Calculations on a neutral N vacancy in ScGaN2 [R-3m] (28-atom cell, from the pure elements) with PBEsol yield a formation energy of 3.3 eV. With r2SCAN+rVV10, we obtain for an antimony dopant on a selenium site (SbSe) (site 1 of 3) in monoclinic ordered MgSe0.75Te0.25 [#8] (under -1.5% of biaxial strain in the (001) plane ({10-11} on the underlying hexagonal axes), 8.33% Sb) a net spin moment of the cell of 1 μB and a largest spin moment on one atom of 0.283 μB. Calculations on rhombohedral Mg4Sn3SiN8 [#160] with PBE yield a highest zone-centre vibration of the computed cell of 843.6 cm⁻¹ and an energy of mixing from MgSnN2 and MgSiN2 in the R3m structure of 14.22 meV/atom. In experiments on undoped SiSe2 (phase not stated), the band gap is 2.4 eV. With PBE0@PBE, we obtain for a neutral vacancy on the silicon sublattice (VSi) in orthorhombic SiSe2 (under +1.5% of biaxial strain in the (100) plane, 36-atom cell) a theoretical widest gap near the Fermi level of 2.804 eV and a theoretical gap between filled and empty levels of 2.804 eV. With PBEsol, we obtain for MoCoSi [F-43m] a net magnetic moment of 0.2 μB per atom. Calculations on a (001) slab of orthorhombic In2B [#58] (9.5 Å film) with RPBE+D3 yield a density of states within about 0.2 eV of the Fermi level of 0.423 states/eV per atom. Calculations on orthorhombic NbWS3Se [#25] with PBE+D3(BJ) yield a volume of 19 Å³ per atom. With PBEsol, we obtain for a (010) slab of monoclinic CoNiGeSi [#11] (8.1 Å film) a mean distance to the nearest neighbour of 2.247 Å, a distance between the film's outermost nuclei of 6.574 Å and a shortest distance between two atoms of 2.197 Å. With PBEsol, we obtain for a bismuth dopant on a tantalum site (BiTa) in a sheet of TaS2 (1 in 12) (remark: doubtful) a substitution energy of 3.7 eV. Calculations on Ti3WCN [Imm2] with PET-OMat-S (machine-learned potential) yield a volume of 13 Å³ per atom. With optB88-vdW, we obtain for an ultrathin sheet of rhombohedral BiSbBr6 [#146] (1 layer) an ionization potential of 7.3 eV. Calculations on rhombohedral Sb2Se2Te [#166] with revPBE+D3(BJ) yield a theoretical gap between filled and empty levels of 0.144 eV.